Formula & Space group & measured & Functional & Remark & Formation energy per atom [eV/atom] \\
\hline
CaAgGa$_2$Ge & I4mm, #107 & - & r2SCAN+rVV10 & doubtful: it includes the strain energy of another functional's geometry & -0.37 \\
SrAl$_2$O$_4$ (strontium aluminate) & Fd$\bar{3}$m, #227 & SrAl2O4 (α, P21): formation enthalpy = -2338.9 kJ/mol (298 K) & MACE-MPA-0 (machine-learned potential) & - & -2.91 \\
V$_2$Ta$_3$ & R$\bar{3}$m, #166 & - & MACE-MPA-0 (machine-learned potential) & - & 0.04 \\
IrNi4 & I4/m & - & hybrid DFT (HSE06) & - & -0.05 \\